Computed values

B3LYP-D4/C-PCM run on first transition state in the aqueous cleavage of the B-N bond of B(NH2)(OH)-NHB(NH2)2 (a cluster model of boron nitride) by OH⁻, 3 further explicit waters, etchant at 1 mol/L, associative path; at this point: B-O forms finished: B–N(leaving group) distance = 1.467 Å, imaginary frequency magnitude = 289 cm-1, d(B–O) of the forming bond = 2.083 Å, ∠(forming bond, bond to LG) = 100 °
B3LYP-D4/C-PCM run on third transition state in the aqueous cleavage of the B-N bond of B(OH)2-NHSiH3 (a cluster model of SiBN) by water (helped by H3PO4), 3 further explicit waters, etchant at 1 mol/L, associative path; at this point: B-N breaks finished: B–N(leaving group) distance = 2.200 Å, imaginary frequency magnitude = 216 cm-1
ωB97X-D3(BJ) run on transition state of the gas-phase ligand exchange Ti(N(CH3)2)3Cp + BH3 → TiH(N(CH3)2)2Cp + BH2N(CH3)2, step 2 of 2 on the singlet surface finished: B–N distance (bond formed in the reaction) = 1.46 Å, Mayer bond order for the boron–nitrogen bond established in the course of the reaction = 1.06
B3LYP-D4/C-PCM run on the second transition state in the aqueous cleavage of the B-N bond of B(NH2)(OH)-NHB(NH2)2 (a cluster model of boron nitride) by acid hydrolysis with H3O⁺, 3 further explicit waters, etchant at 1 mol/L, associative path; at this point: 2 H transfers finished: B–N(leaving group) distance = 1.501 Å, imaginary frequency magnitude = 704 cm-1